1. As replacing Al near the interface between an Al₂O₃ overlayer and cation-terminated In₀.₅Ga₀.₅As(001), 3.2 Å into the amorphous Al2O3 from interface 1, the upper cation-terminated (001) face of In0.5Ga0.5As against Al2O3, at a site bonded to 4 O: HISS (remark: one site in one model; one charge is only metastable; the same calculation in HSE06 missed its lab check) (+2/+1) charge transition level above the VBM of In₀.₅Ga₀.₅As 1.28 eV
2. Ru₂Al₃ (I4/mmm, no. 139), Y diffusing by the vacancy mechanism, on Ru's site, paired with a vacancy of Ru: r2SCAN (remark: not checked against measurements; an upper bound; activation energies built on it missed their lab check) migration barrier within the (001) plane 3.60 eV, upper bound on the barrier to 3D long-range migration, Em 7.23 eV, energy of the highest solute–vacancy exchange transition state above the lowest-energy solute–vacancy pair 3.57 eV